Simulation summary

r2SCAN meta-GGA gives Zr2Nb3Sn3 in I4/m a total magnetic moment per atom of 0.00 μB per atom.